Simulation summary

At the r²SCAN+rVV10 level, a surface Si atom (bonded to 4 Ni and Si, and to Cl of the adsorbate; level with the adsorbate-free surface's top heavy atom) beside intact adsorbed AlCl3 on bare (010) surface of NiSi (space group Pnma, b < a and b < c) (coverage 0.89 × 10¹⁴ cm⁻²) (remark: the thin slab distorts; the surface is metastable, as it has a lower form) shows a distance from Si to its nearest bonded Ni neighbour of 2.27 angstrom, a largest bonded Si–Ni distance of 2.41 angstrom, a d(Si–Si) of 2.44 angstrom and a silicon–chlorine bond distance to the adsorbate of 2.29 angstrom.